Simulation summary

Tl₃LaO₆ (Ia3̄, no. 206) by HSE06 → calculated electronic band gap 1.3 eV